Calculated properties

- NbPd3Te3 [C2/m]: r2SCAN+rVV10 volume 21.4 Å³ per atom